Ru3 Si1 (space group Fm-3m, no. 225), using the Fe3Si cell parameters | HSE06 (remark: doubtful) | calculated VBM–CBM gap: 0.24 eV
Ca1 Ge1 Ni1 Sn2 (space group I4mm, no. 107) | HISS | calculated VBM–CBM gap: 0.00 eV
Bi2 Br1 O4 Tm1 (space group P4/mmm, no. 123) | HSE06 | calculated VBM–CBM gap: 0.00 eV
In1 Lu1 O8 Ta2 (space group Cm, no. 8) | HSE06 | calculated VBM–CBM gap: 5.58 eV
Ag3 La2 Pt4 Zn1 (space group C222, no. 21), +1% (100) biaxial strain | HSE06 | calculated VBM–CBM gap: 0.00 eV
Au2 Ge1 S1 Se2 (space group Imm2, no. 44) | HSEsol | calculated VBM–CBM gap: 0.00 eV
As3 Sb1 Se2 Y6 (space group C2, no. 5) | HSE12s | calculated VBM–CBM gap: 0.00 eV
C1 Ge1 Ta1 Zr1 (space group P-6m2, no. 187), using the HfZrCGe cell parameters | PBEsol | calculated VBM–CBM gap: 0.00 eV
ordered CaS0.5Te0.5 (space group R-3m, no. 166) | r2SCAN | calculated VBM–CBM gap: 1.77 eV
Rh4 Ta3 Ti1 (space group I4/mmm, no. 139) | HSE06 | calculated VBM–CBM gap: 0.00 eV
As1 B1 Si2 (space group I-42d, no. 122) | SOGGA | calculated VBM–CBM gap: 0.00 eV
Zn2SeTe (space group R3m), +3% biaxial strain in the (0001) plane, other dimensions held | HSE06 | calculated VBM–CBM gap: 1.44 eV; vs experiment: unstrained ZnSe0.5Te0.5 (alloy, F-43m): band gap 2.3 eV
Ga1 H1 Te1 (space group P-1, no. 2) | PBE0-1/3+SOC | calculated VBM–CBM gap: 2.61 eV
Nb1 O6 Sc1 Sr2 (space group Fm-3m, no. 225), using the Sr2AlNbO6 cell parameters | DD-r²SCANH+SOC | calculated VBM–CBM gap: 5.37 eV
Bi1 Nb1 Zr1 (space group I4/mmm, no. 139) | HSE06 | calculated VBM–CBM gap: 0.00 eV
I6 La1 Rb3 (space group C2/m, no. 12) | DD-RSH-CAM | calculated VBM–CBM gap: 6.06 eV